Ta3Mo (P4/nmm), neutral vacant Mo site, 32-atom supercell, Ta-rich conditions by HSE06 hybrid DFT (remark: doubtful: it includes the strain energy of another functional's geometry) => energy of formation 2.62 eV
CaLa6Te8 (I4/mmm), neutral vacant Te site (5-fold site), 30-atom cell, chemical potentials of the pure elements by TM (remark: doubtful: it includes the strain energy of another functional's geometry) => energy of formation 4.30 eV
CdHg2Zn3Se6 (Pmm2), neutral vacant Se site (site 3 of 6), 24-atom cell, chemical potentials of the pure elements by HSE06 hybrid DFT (remark: doubtful: it includes the strain energy of another functional's geometry) => energy of formation 1.81 eV
Zr2Ta3C5 (I4/mmm), neutral vacant C site (next to 6 Ta), 50-atom cell, chemical potentials of the pure elements by PET-MAD-S 1.6 (machine-learned potential) => energy of formation 0.72 eV
Ta5WAl2C4 (P-3m1), neutral B at an interstitial site, 48-atom cell, chemical potentials of the pure elements by MACE-MPA-0 (machine-learned potential) => energy of formation 0.92 eV
SrZn3Ga (I4mm), neutral vacant Zn site (5-fold site), 25-atom cell, chemical potentials of the pure elements by PET-OMat-S (machine-learned potential) => energy of formation 0.85 eV
RuPdGa2 (Fm-3m), neutral Ga-on-Ru antisite defect, 32-atom cell, chemical potentials of the pure elements by DFT-LDA (remark: doubtful: it includes the strain energy of another functional's geometry) => energy of formation 1.23 eV
La5Y3S8 (R-3m), neutral La vacancy (site 1 of 3), 32-atom cell, from the pure elements by GGA-PBEsol => energy of formation 2.60 eV
CdAl2SnO6 (R3), neutral vacant Sn site, 40-atom cell, chemical potentials of the pure elements by r²SCAN+D3(BJ) => energy of formation 10.69 eV
ordered PbZr0.5Ti0.5O3 (Cm), neutral vacant O site (next to 1 Pb, 1 Ti and 1 Zr), 40-atom cell, chemical potentials of the pure elements by MACE-MPA-0 (machine-learned potential) => energy of formation 4.68 eV
NbMoPt14 (P4/mmm), neutral N at an interstitial site, 32-atom cell, chemical potentials of the pure elements by HSE06 hybrid DFT (remark: doubtful: it includes the strain energy of another functional's geometry) => energy of formation 2.29 eV
BaAu2O2 (I41/amd), neutral Ba vacancy, 30-atom cell, from the pure elements by PET-OMAD-S+D3(BJ) (machine-learned potential) => energy of formation 6.06 eV